Calculated properties

At the DFT (r2SCAN) level, rhombohedral Ba2AlTeO6 in #166 shows a mean electron mass of 2.00 electron masses.